* LiRuO₃ (R3̄c, #167), Na at the Li position, 1 out of 8: r2SCAN (remark: doubtful: the cell's symmetry or starting geometry may have kept it from a lower structure) ⟨d⟩ from the doped site to its 3 NNs 2.114 Å